Q: What does WC give for the (110) face of ordered Ba0.5Sr0.25Ca0.25 in P4mm (13.5 Å film)?
A: The density of states within about 0.2 eV of the Fermi level is 1.002 states/eV per atom.

Q: What does r²SCAN give for a Pt substitutional on Au in Zn2Cu5Au in Pbam (1 in 4)?
A: The lattice constant a is 5.274 Å, the lattice constant b is 10.48 Å, the lattice constant c is 3.666 Å, the mean distance from the doped site to its 12 nearest neighbours is 2.632 Å and the change in volume per atom is -0.583 %.

Q: What does HSE give for a P substitutional on N (site 3 of 8) in InSc5Y2N8 in R3m (1 in 24)?
A: The calculated widest gap near the Fermi level is 0.764 eV and the calculated gap between filled and empty levels is 0.764 eV.

Q: What does r²SCAN give for the (100) surface of Au4InSnSb2 in I4/mmm (5.6 Å film)?
A: The mean distance to the nearest neighbour is 2.772 Å, the distance between the film's outermost nuclei is 3.118 Å and the shortest distance between two atoms is 2.749 Å.

Q: What does HSE give for AgAuPdSc in I-4m2?
A: The density of states within about 0.4 eV of the Fermi level is 0.329 states/eV per atom.

Task: estimate the GGA-PBEsol result for PtV3S7Te in R3m.
Answer: volume 18.0 Å³ per atom

Q: What does r²SCAN give for the (100) face of SnGe2 in Imma (8.4 Å film, hydrogen-capped)?
A: The ionization potential is 4.54 eV.

Task: estimate the HSE result for the (100) face of Pd8NbTi2 in C2/m (13.2 Å film).
Answer: calculated band gap 0.00 eV

Task: estimate the r²SCAN result for a neutral Ag interstitial in KAgRuCl6 in P312 (27-atom cell).
Answer: largest shift of a host atom 0.397 Å

Q: What does GGA-PBEsol give for the (100) surface of SrAg3Ga2 in C2/m (14.8 Å film)?
A: The surface energy is 0.83 J/m².

Task: estimate the r2SCAN+SOC result for an Ag substitutional on Cu in Cu2SrO2 in I41/amd (1 in 12) (remark: doubtful: it includes the strain energy of another functional's geometry).
Answer: substitution energy 0.59 eV

Task: estimate the SOGGA result for a Sb substitutional on Se (next to 3 Cu and 1 Si) in Cu2SiSe3 in Imm2 (1 in 15).
Answer: density of states within about 0.4 eV of the Fermi level 0.213 states/eV per atom

Q: What does r²SCAN give for ZnCd7SeTe7 in Cm?
A: The lattice constant a is 7.895 Å, the lattice constant b is 4.558 Å and the lattice constant c is 29.96 Å.

Task: estimate the DFT-LDA result for Sb substituting for Ge in FeGe2 in I4/mcm (1 in 16) (remark: doubtful: it includes the strain energy of another functional's geometry).
Answer: substitution energy 0.79 eV

Q: What does GGA-PBEsol give for ordered BaSe1.5S0.5 in P1?
A: The calculated widest gap near the Fermi level is 0.648 eV and the calculated gap between filled and empty levels is 0.648 eV.

Q: What does GGA-PBEsol give for the (001) face of InSc3Mg in Cmcm (7.0 Å film)?
A: The work function is 3.58 eV.

Q: What does mBEEF give for a (100)-oriented film of Al2Ta2Hf (about 11 Å thick (on the ordered crystal's own axes), with In for the outermost Al)?
A: The density of states within about 0.2 eV of the Fermi level is 0.919 states/eV per atom.

Task: estimate the HSEsol result for ZnCo3 in R-3m.
Answer: calculated band gap 0.00 eV

Q: What does rev-vdW-DF2 give for InSiTe3 in P-31m (remark: doubtful: the gap is so narrow that the bands may be inverted)?
A: The hole mass (harmonic mean over directions) is 0.369 m_e.

Q: What does SevenNet-l3i5 (machine-learned potential) give for Al3InP2Sb2 in P3m1?
A: The elastic constant C44 is 23.39 GPa, the Poisson's ratio (Hill average) is 0.302, the Vickers hardness (empirical estimate) is 3.985 GPa, the longitudinal speed of sound in a polycrystal is 4.886 km/s, the transverse speed of sound in a polycrystal is 2.601 km/s and the elastic Debye temperature is 289.6 K.

Q: What does rev-vdW-DF2 give for a neutral vacancy on the Si sublattice in Nb5SiAs2 in C2/c (32-atom cell)?
A: The density of states within about 0.4 eV of the Fermi level is 0.574 states/eV per atom.

Q: What does rev-vdW-DF2 give for CaPb3 in Pm-3m (remark: doubtful)?
A: The density of states within about 0.4 eV of the Fermi level is 0.493 states/eV per atom.

Task: estimate the GGA-PBEsol result for a Ga substitutional on Zn in ordered Cd0.8Zn0.2O in R3m (1 in 4).
Answer: substitution energy -1.28 eV

Q: What does HSE give for the (11-20) face of HfBaAs2 in R-3m (8.0 Å film)?
A: The ionization potential is 3.64 eV.